First-principles data

We ran HSE12 on the (110) surface of WPd4Au [Pmmm] (9.1 Å film) and found that its DOS near E_F (about ±0.2 eV) is 0.314 states/eV per atom.
When the (110) surface plane of tetragonal Zn5AuPd4 [P4/mmm, tetragonal] (6.1-Å-thick slab) is calculated with PBEsol (remark: doubtful), the DOS near E_F (about ±0.2 eV) is 0.286 states/eV per atom.
When the (0001) surface plane of rhombohedral Bi8AuNi3 [R-3, rhombohedral] (11.2-Å-thick slab) is calculated with r2SCAN (remark: doubtful: the cells may differ in a second way, such as a distortion that only some of them made, so their differences needn't come from the stated change), the DOS near E_F (about ±0.2 eV) is 0.611 states/eV per atom.
We ran PBEsol on the (100) surface plane of tetragonal Zn2LaMg2 [I4/mmm, tetragonal] (4.3-Å-thick slab) and found that its DOS near E_F (about ±0.2 eV) is 1.032 states/eV per atom.
We ran r2SCAN+D3(BJ)-ATM on the (11-20) surface plane of hexagonal InTi4SbN2 [P-6m2, hexagonal] (6.3-Å-thick slab) and found that its DOS near E_F (about ±0.2 eV) is 0.589 states/eV per atom.
We ran r2SCAN on tetragonal Al3Fe4Ta [P4/mmm, tetragonal] and found that its DOS near E_F (about ±0.2 eV) is 0.615 states/eV per atom, its spin polarization near E_F is -29.68 % and its largest on-site spin moment is 2.032 μB.
When the (100) surface plane of orthorhombic dimolybdenum nitride (Mo2N) [Pmmn, orthorhombic] (5.7-Å-thick slab) is calculated with PBEsol, the DOS near E_F (about ±0.2 eV) is 0.585 states/eV per atom.
We ran PBEsol+SOC on NdCuSi [P63/mmc] and found that its DOS near E_F (about ±0.2 eV) is 2.535 states/eV per atom, its largest on-site spin moment is 2.941 μB and its maximum on-site orbital magnetic moment (absolute value) is 2.421 μB.
We ran PBEsol on a (100) film of Al2Ni (~8 Å thick ({100} of the parent tetragonal lattice)) and found that its DOS near E_F (about ±0.2 eV) is 0.320 states/eV per atom.
We ran r2SCAN on the (001) surface plane of tetragonal TaHfGe [I4/mmm, tetragonal] (14.6-Å-thick slab) and found that its DOS near E_F (about ±0.2 eV) is 0.470 states/eV per atom.
When the (100) surface plane of monoclinic Zn7Ag5La [C2, monoclinic] (13.7-Å-thick slab) is calculated with SG4, the DOS near E_F (about ±0.2 eV) is 0.491 states/eV per atom.
When Mg2LaAu4Zn [R-3m] is calculated with r2SCAN, the DOS near E_F (about ±0.2 eV) is 0.458 states/eV per atom.
When the (010) surface of TiIrGe [Pnma] (3.9 Å film) is calculated with r2SCAN+rVV10, the DOS near E_F (about ±0.2 eV) is 0.722 states/eV per atom.
We ran r2SCAN+D3(BJ) on the (100) surface plane of tetragonal Ga2Y4O [I4/mmm, tetragonal] (9.0-Å-thick slab) and found that its DOS near E_F (about ±0.2 eV) is 0.589 states/eV per atom.
We ran HSE12s+SOC on the (110) surface plane of tetragonal VHf2C3 [I4/mmm, tetragonal] (4.5-Å-thick slab) and found that its DOS near E_F (about ±0.2 eV) is 0.253 states/eV per atom.
We ran r2SCAN+rVV10+SOC on monoclinic Co2La6N [C2/m, monoclinic] and found that its DOS near E_F (about ±0.2 eV) is 0.842 states/eV per atom.
When monoclinic Al5Ti [C2/m, monoclinic] is calculated with r2SCAN-L, the DOS near E_F (about ±0.2 eV) is 0.677 states/eV per atom.
We ran LDA on the (10-10) surface plane of rhombohedral IrLiF6 [R-3, rhombohedral] (4.5-Å-thick slab) and found that its DOS near E_F (about ±0.2 eV) is 0.826 states/eV per atom, its spin polarization near E_F is -99.94 % and its largest on-site spin moment is 1.242 μB.
We ran HSE06 on the (11-20) surface of SrCuGe [P-6m2] (6.2 Å film) and found that its DOS near E_F (about ±0.2 eV) is 0.383 states/eV per atom.
When monoclinic Al3Cu7 [C2/m, monoclinic] is calculated with LDA, the DOS near E_F (about ±0.2 eV) is 0.255 states/eV per atom.
When a (10-10) film of Zr6CO2 (approximately 15 Å thick, indexed in the ordered unit cell, with S on the outermost O sites) is calculated with HSEsol, the DOS near E_F (about ±0.2 eV) is 0.594 states/eV per atom.
When the (100) surface plane of tetragonal Zn5Ag2Rh [I4/mmm, tetragonal] (3.9-Å-thick slab) is calculated with LDA (remark: doubtful), the DOS near E_F (about ±0.2 eV) is 0.296 states/eV per atom.
We ran mBEEF on the (110) surface plane of tetragonal PdTaTiHf [P4mm, tetragonal] (9.1-Å-thick slab) and found that its DOS near E_F (about ±0.2 eV) is 1.077 states/eV per atom.
We ran HSE06 on the (110) surface plane of tetragonal Ni4PtFeMn4 [P4mm, tetragonal] (4.1-Å-thick slab) and found that its DOS near E_F (about ±0.2 eV) is 0.245 states/eV per atom, its spin polarization near E_F is -11.24 % and its largest on-site spin moment is 4.151 μB.
When the (11-20) surface plane of rhombohedral ZnLa3N [R-3c, rhombohedral] (14.1-Å-thick slab) is calculated with r2SCAN+D3(BJ), the DOS near E_F (about ±0.2 eV) is 0.729 states/eV per atom.
When rhombohedral VScO3 [R-3, rhombohedral] is calculated with PBEsol+SOC, the DOS near E_F (about ±0.2 eV) is 0.578 states/eV per atom, the largest on-site spin moment is 1.767 μB and the maximum on-site orbital magnetic moment (absolute value) is 0.053 μB.
When the (110) surface plane of orthorhombic Ga2La5 [Ibam, orthorhombic] (14.0-Å-thick slab) is calculated with r2SCAN+SOC, the DOS near E_F (about ±0.2 eV) is 1.087 states/eV per atom.
We ran PBEsol on the (010) surface plane of monoclinic SnPd2BaSb [P21/m, monoclinic] (4.7-Å-thick slab) and found that its DOS near E_F (about ±0.2 eV) is 0.762 states/eV per atom.
We ran r2SCAN on a (100) film of MnCr5 (≈13-Å-thick layer, film plane {100} in the underlying cubic frame, outermost Cr exchanged for Fe) (remark: doubtful) and found that its DOS near E_F (about ±0.2 eV) is 0.504 states/eV per atom and its largest on-site spin moment is 3.306 μB.
When the (010) surface of Ti2GaSi3 [Amm2] (3.6 Å film) is calculated with rMS-RPBEl, the DOS near E_F (about ±0.2 eV) is 0.823 states/eV per atom.
We ran PBEsol on the (10-10) surface plane of hexagonal Ga3PdMg2 [P63/mmc, hexagonal] (13.6-Å-thick slab) and found that its DOS near E_F (about ±0.2 eV) is 0.266 states/eV per atom.
When the (100) surface plane of tetragonal Zn4CuIr3 [I4/mmm, tetragonal] (10.5-Å-thick slab) is calculated with r2SCAN+SOC, the DOS near E_F (about ±0.2 eV) is 0.451 states/eV per atom.